Sb2SeS2, 2D sheet
functional: HSE06
ionisation energy: 6.03 eV

CoNbS4, 2D sheet, uniaxial Δa/a_0 = +1.5%, with a the shortest lattice vector
functional: HSE06
remark: doubtful: the step to a band edge, which was taken from another method's bands, may not hold here
ionisation energy: 6.18 eV

ScSbSe2Te, 2D sheet
functional: HSE06
remark: doubtful
ionisation energy: 5.10 eV

MnBi2S4, 2D sheet
functional: r²SCAN
ionisation energy: 5.77 eV

GaScS3, 2D sheet
functional: PBE+D3(BJ)
ionisation energy: 6.84 eV

HfZrSnS6, 2D sheet, +2.4% in-plane biaxial strain
functional: PBEsol
ionisation energy: 6.81 eV

gold monochloride (AuCl), 2D sheet, constrained to the AuBr lattice
functional: RPBE
ionisation energy: 5.80 eV

SnZnSSe, sheet, +2% uniaxial strain in its plane, at right angles to a shortest lattice vector
functional: PBEsol
remark: doubtful
ionisation energy: 4.98 eV

hafnium disulphide (HfS2), 2D sheet
functional: HSE06@PBE
ionisation energy: 6.97 eV

indium(I) iodide (InI), 2D sheet
functional: PBE
ionisation energy: 4.63 eV

magnesium aluminum hydride (MgAl2H8), 2D sheet, +1% in-plane biaxial strain
functional: HSE06
ionisation energy: 8.68 eV

ordered Sn0.5Ge0.5Se, 2D sheet
functional: PBEsol
remark: doubtful
ionisation energy: 4.81 eV

GeTiO3, 2D sheet
functional: LDA
ionisation energy: 5.77 eV

indium monoselenide (InSe), 2D sheet
functional: PBEsol
ionisation energy: 5.96 eV

Bi5SbS9, 2D sheet
functional: PBEsol
ionisation energy: 6.11 eV

WSeTe, sheet
functional: rev-vdW-DF2
remark: doubtful
ionisation energy: 5.34 eV

GeBi2Se2Te2, 2D sheet, uniaxial strain of -2% in the sheet plane, transverse to the shortest primitive vector
functional: optB88-vdW
remark: doubtful
ionisation energy: 4.58 eV

AuGaBr4, 2D sheet
functional: HSE06
ionisation energy: 6.29 eV

zirconium nitride chloride (ZrNCl), 2D sheet, uniaxial strain of +1.5% in the sheet plane, transverse to the shortest primitive vector
functional: LDA
ionisation energy: 6.96 eV

ZnAl2S4, sheet
functional: SCAN
ionisation energy: 5.33 eV

SnBiSbTe4, sheet
functional: PBEsol
ionisation energy: 4.98 eV

PbPS3, 2D sheet
functional: LAK
ionisation energy: 6.49 eV

NbOBrI, 2D sheet, -0.75% in-plane biaxial strain
functional: PBEsol
ionisation energy: 5.54 eV

WMoO6, sheet
functional: LDA
remark: doubtful
ionisation energy: 9.02 eV

Bi2In2As3Br3, 2D sheet
functional: HSE06@PBE
remark: doubtful
ionisation energy: 5.78 eV

SnPbSeTe, 2D sheet
functional: HSE06@PBE
remark: doubtful
ionisation energy: 3.84 eV

ZrTiSn2S8, sheet, +4% biaxial strain in its plane
functional: optB88-vdW
ionisation energy: 7.01 eV

W3S4Se2, 2D sheet
functional: PBEsol
remark: doubtful
ionisation energy: 5.26 eV

molybdenum disulphide (MoS2), 2D sheet
functional: r²SCAN
ionisation energy: 6.09 eV

gallium(III) chloride (GaCl3), 2D sheet
functional: LDA
ionisation energy: 8.16 eV

tin diiodide (SnI2), 2D sheet, constrained to the GeI2 lattice
functional: PBEsol
ionisation energy: 5.43 eV

AsSbSe3, 2D sheet
functional: RPBE
remark: doubtful
ionisation energy: 5.32 eV